At the r2SCAN meta-GGA level, HgCd3Te4 in Amm2 shows a minimum optical phonon frequency ω$_{min}$ at the Γ point (imaginary modes negative) of 20.60 cm-1, an average lattice thermal conductivity at 300 K of 1.817 W/m·K and a lattice thermal conductivity (κ$_{xx}$ + κ$_{yy}$ + κ$_{zz}$)/3 at 300 K with one isotope per element of 1.828 W/m·K.

At the optB88-vdW level, ZrTe in P4/nmm, #129 (-1.2% equibiaxial strain in (001)) shows a minimum optical phonon frequency ω$_{min}$ at the Γ point (imaginary modes negative) of 68.20 cm-1.

At the DFT (PBEsol) level, CaCs$_{2}$Cl$_{2}$I$_{2}$ in I4/mmm, #139 shows a minimum optical phonon frequency ω$_{min}$ at the Γ point (imaginary modes negative) of 29.12 cm-1, an orientationally averaged electronic relative permittivity ε$_{r}$,∞ of 3.118, a long-wavelength index of refraction (isotropic average) of 1.766 and a birefringence (n$_{e}$ − n$_{o}$) of 0.024.

According to DFT (PBEsol), TaLaCa$_{2}$O$_{6}$ in C2/m, #12 has a minimum optical phonon frequency ω$_{min}$ at the Γ point (imaginary modes negative) of -38.63 cm-1, an orientationally averaged electronic relative permittivity ε$_{r}$,∞ of 4.510 and a long-wavelength index of refraction (isotropic average) of 2.124.

At the r2SCAN meta-GGA level, SrO in P42/mnm shows a minimum optical phonon frequency ω$_{min}$ at the Γ point (imaginary modes negative) of 46.32 cm-1.

At the PET-OMat-S (machine-learned potential) level, Heusler GaNi$_{2}$Ta shows a minimum optical phonon frequency ω$_{min}$ at the Γ point (imaginary modes negative) of 134.2 cm-1.

At the DFT (PBEsol) level, Pb$_{3}$Ge$_{3}$S$_{2}$Se$_{2}$Te$_{2}$ in Cm, #8 (lattice fixed to that of Sn$_{3}$Ge$_{3}$S$_{2}$Se$_{2}$Te$_{2}$) shows a minimum optical phonon frequency ω$_{min}$ at the Γ point (imaginary modes negative) of -54.96 cm-1.

At the DFT (PBEsol) level, MgPd3Cu2 in P-3m1 shows a minimum optical phonon frequency ω$_{min}$ at the Γ point (imaginary modes negative) of 98.34 cm-1.